Calculated properties

formula, case, functional, shortest bond from adsorbate C to surface W [angstrom]
"1,3-dimethylimidazol-2-ylidene adsorbed on bare W(110)", "undissociated, 0.88 molecules/nm²", vdW-DF2, 2.17